First-principles data

gas-phase silylation Ir(CH2CHCHCH2)Cp + SiH4 → Ir(CH2CHCHCH2)(SiH3) + CpH / transition-state theory with Eckart tunneling on ωB97M-V//ωB97X-D3(BJ) (remark: not checked against measurements; in ωB97M-V at 300 °C it's limited by the products' separation, so only an upper bound) / log10 of the ratio of reaction rate to collision rate at 100 °C in the high-pressure limit: -25.7 / log10 of the ratio of reaction rate to collision rate at 200 °C in the high-pressure limit: -19.6 / log10 of the ratio of reaction rate to collision rate at 300 °C in the high-pressure limit: -15.7 / log10 of the ratio of reaction rate to collision rate at 400 °C in the high-pressure limit: -13.3
a-HfO2 (6.7 OH/nm²), reaction O-H* + MoO2Cl2 → O-MoO2Cl* + HCl at a full inhibitor layer of butylphosphonic acid (bound by BuPO3H2 + OH* → PC4H10O3* + H2O; 3.3 per nm²), less one molecule per cell,, 1.19 nm² surface unit cell, gas-phase pressure of 10 Pa / transition-state theory on rev-vdW-DF2//r2SCAN+rVV10 (remark: not checked against measurements; one patch of a glass that a learned potential made; with estimated vibrations) / log10 of the net rate per site in s⁻¹ at 250 °C, ignoring competing reactions: -0.8 / log10 of the net rate per site in s⁻¹ at 400 °C, ignoring competing reactions: -0.8 / log10 of the net rate per site in s⁻¹ at 550 °C, ignoring competing reactions: -0.8
Si22C22O33H66 supercell representing low-k OSG (SiCOH) with one terminal methyl per Si, reaction Si-CH3 + HF → Si-F + CH4 of one molecule with one Si-CH3 bond, one typical bond, r = 1.84 Å, θ(Si–C–X) = 110°/111°/112°, nearest neighbors of attacked Si: 3 O and 1 C, of leaving C: 3 H and 1 Si / PBE0-D3(BJ) on r2SCAN+rVV10 geometries (remark: the glass is a bond-switching model) / calculated band gap Eg at Γ of the pristine host (no molecule present): 7.66 eV / calculated supercell band gap at Γ with the unreacted molecule nearby: 7.70 eV / calculated Γ-point band gap of the cell at the transition state: 7.58 eV / calculated Γ–Γ gap of the periodic cell in the product configuration: 7.66 eV
elementary step HCOOH* → COOH* + H* over Ru(0001) in the presence of 1.3 adsorbed PhEt molecules per nm², 1.59 nm² cell, PhEt: ethylbenzene / optB88-vdW//rev-vdW-DF2 (remark: the same calculation in rev-vdW-DF2 missed its lab check on clean surfaces' barriers; the clean surface's cell may differ in width) / ΔEa,app (covered − clean), with gas-phase reference states: 0.09 eV
P42/nmc tetragonal ZrO2, Fe on 12.5% of cation sites, compensating O vacancies on 3.12% of O sites, stress-free, Zr28Fe4O62 SQS supercell, one configuration / r2SCAN+rVV10 (remark: the tetragonal cell is distorted, and is tetragonal only on average) / average dynamical charge of Fe, Born (transverse): 3.56 e / average dynamical charge of Zr, Born (transverse): 5.41 e / average dynamical charge of O, Born (transverse): -2.67 e
reactant adduct in the vapor-phase ligand-exchange step MoOCl3 + AlI3 → MoOCl2I + AlClI2, S = 1/2 / PW6B95-D3(BJ)//ωB97X-D3(BJ) (remark: not checked against measurements) / relative enthalpy at 298 K (vs. separated reactants): -106.5 kJ mol⁻¹
amorphous InGaZnO4, Ga atom (bonded to 4 O; 3.80 Å from the defect) at interstitial H (charge +1; as a hydroxyl; nearest metals Zn at 2.3 Å, Zn at 2.4 Å, Zn at 2.5 Å, In at 2.5 Å and In at 2.7 Å) / r²SCAN (remark: such values missed their lab check; a learned potential made the glass) / ⁷¹Ga quadrupole coupling constant (C_Q): 18.1 MHz / electric field gradient asymmetry parameter: 0.43
hydrogenated amorphous silicon carbon nitride (SiCN:H) with 39 at.% H (model composition Si36N22C28H54), reaction Si-H + HCl → Si-Cl + H2 of one molecule with one Si-H bond, one typical site, r(Si–H) = 1.49 Å, CN of attacked Si = 2 H + 2 C, CN of leaving H = 1 Si / transition-state theory on r2SCAN+rVV10 (remark: not checked against measurements; the glass is a bond-switching model; no tunnelling or back reaction) / log10(A/s⁻¹) at 900 °C (ZPE term included in A): 12.8
an extra Mo atom in hydrogenated amorphous carbon (a-C:H) with 36% H, Fermi level at mid-gap / HSE06 on r2SCAN geometries (remark: not checked against measurements; the glass is a bond-switching model; no lower charge was tried; an electronic state is unsure) / charge state with the lowest formation energy: 0.00 e
cyclo[CH(SiH3)CHCHCHCH] adsorbed on Ru/Si-terminated CsCl-type RuSi(110) / RPBE//rev-vdW-DF2 (remark: the same calculation in rev-vdW-DF2 missed its lab check) / surface binding energy of the adsorbate, Eb (negative if bound): -0.74 eV / ΔE_form with SiH4, CH4 and H2 gases as the energy reference: 5.93 eV
ZnTe, phosphorus-for-tellurium substitution / DD-RSH-CAM + a hydrogenic model with r2SCAN's band mass (remark: spin-orbit coupling matters here, and is left out; this method missed its lab check) / (−1/0) charge transition level above the VBM: 0.07 eV / (−1/0) charge transition level below the CBM: 2.73 eV [expt.: ZnTe (F-43m): defect level above the valence band = 63.5 meV (for P, acceptor)]
wurtzite Al0.75Sc0.25N with Zn on 8.33% of the cation sites and Si on 8.33% of the cation sites, stress-free, one quasi-random Al28Sc12Si4Zn4N48 cell / r2SCAN+rVV10 / CN_eff(Al): 3.9 / average bond length of Al: 1.895 Å / CN_eff(Si): 3.9 / average bond length of Si: 1.778 Å / CN_eff(Sc): 3.9 / average bond length of Sc: 2.075 Å
SiBr2CH3_ads → SiBrCH3_ads + Br_ads on silicon-terminated TaSi2(10-12) / harmonic transition-state theory on rev-vdW-DF2 (remark: this method missed its lab check on barriers) / base-10 logarithm of the forward reaction rate constant in s⁻¹ at 200 °C: 11.7 / base-10 logarithm of the forward reaction rate constant in s⁻¹ at 300 °C: 11.8 / base-10 logarithm of the forward reaction rate constant in s⁻¹ at 400 °C: 11.9 / log10 of the backward rate constant in site⁻¹ s⁻¹ at 300 °C and unit coverages: 8.9
Ir(211) with adsorbed CF3C(O)CC(CF3)O / optB88-vdW//rev-vdW-DF2 (remark: the same calculation in rev-vdW-DF2 missed its lab check) / reaction energy of formation from gaseous H2O, CH4, HF and H2: 7.88 eV
Si(100)(2×1) with 0.5 ML NH2 and 0.5 ML H paired on each dimer, with NH2 confined to one side of the row, Al atom (bonded to 3 Cl, and to N of the surface) of intact adsorbed AlCl3, surface coverage 0.85 nm⁻² / PBEsol ΔSCF on r2SCAN+rVV10 geometries (remark: not checked against measurements) / XPS chemical shift of Al 2p3/2 vs. Al bonded to 3 Cl in AlCl3(g): -3.50 eV
gaseous SeH(NHMe)⁺, doublet, cation of: hydrido(methylamido)selenium / ωB97X-D3(BJ) / Se partial atomic charge (Hirshfeld): 0.48 e / q_Hirshfeld(terminal H on central Se): 0.11 e / Hirshfeld charge on the methylamido ligand: 0.41 e / net Hirshfeld spin population at the Se site: 0.48 / Hirshfeld spin population of the monatomic H ligand on the central Se: 0.01 / Hirshfeld spin population on the methylamido ligand: 0.51